DFT results

CaSi4O4 (space group I41/amd) | BEEF-vdW | calculated direct band gap: 1.080 eV
Ni3Ga (space group I4/mmm) | r²SCAN | θD from the mean sound velocity: 413.4 K
rhombohedral Mg2Fe3In (space group R-3m) | LDA | magnetization M: 0.99 μB per atom
monoclinic CsAgS3 (space group C2/c) | revM06 | calculated direct band gap: 4.252 eV